Computed values

crystal	space group	theory	remark	net magnetization [μ_B/atom]
B₂Tb	P6/mmm	DFT-r2SCAN	4f moments left out	0.00
YPt2Sn	P63/mmc	DFT-r2SCAN	-	0.00
Mg₃Pd₃Sb₂Sn	I-4m2	DFT-PBEsol	-	0.00
antiperovskite Nd3PbN	Pm-3m	r²SCAN+rVV10	4f moments left out	0.00
InO₄Rb₂Sc	R-3m	DFT-r2SCAN	-	0.00
BeN₂W	R3m	r²SCAN+rVV10	-	0.00
O₃W	P6mm	r²SCAN+U	-	0.00
CaPdPb	P-62m	DFT-r2SCAN	-	0.00